Q: What does optB88-vdW//rev-vdW-DF2 give for the surface reaction CH2N* → HCN* + H* over η2-CuAl(001) (Al/Cu termination, b < c < a setting) (remark: the same calculation in rev-vdW-DF2 missed its lab check)?
A: The forward barrier Ea,fwd, referenced to the adsorbed reactant is 1.23 eV.

Q: What does r2SCAN+rVV10//rev-vdW-DF2 give for IrO(hfac)* → Ir(hfac)* + O* on Ir(100) (hfac: hexafluoroacetylacetonate) (remark: the same calculation in rev-vdW-DF2 missed its lab check; the barrier may be far too high, as the path may not begin at the reactant's lowest pose)?
A: The forward barrier Ea,fwd, referenced to the adsorbed reactant is 0.69 eV.

Task: estimate the rev-vdW-DF2 result for the reaction HCOOH* → HCO* + OH* on Mo(321) precovered with 3.0 (CH3)3CN per nm² (1.67 nm² cell) (remark: this method missed its lab check on clean surfaces' barriers; the layer rearranges into a lower form than its reference; the layer has a lower arrangement that the search missed; counts from the reactant's rearranged layer; the top may be too high, as its layer is in a higher form than the reactant's; the search may have missed a lower arrangement of the layer).
Answer: forward barrier Ea,fwd, referenced to the adsorbed reactant 0.37 eV

Task: estimate the r2SCAN+rVV10//rev-vdW-DF2 result for the reaction SiH3CH3* → CH3* + SiH3* on Si-terminated CoSi2(111) whose surface already holds 1.8 PF3 per nm² (periodic surface cell of 1.12 square nanometres) (remark: the same calculation in rev-vdW-DF2 missed its lab check on clean surfaces' barriers).
Answer: forward barrier Ea,fwd, referenced to the adsorbed reactant 1.64 eV, Ea,rev (from separately adsorbed products) 2.48 eV, Ea,app (from the gas-phase reactant) 1.32 eV and difference in gas-referenced transition-state energy between the covered and clean surfaces (covered − clean) -0.06 eV